At the HSE06 level, Fr2Na3H5 (space group C2/m) shows a computed E_gap of 4.01 eV. According to HSE06, RbKZrO3 (space group C2/c) has a computed E_gap of 4.96 eV.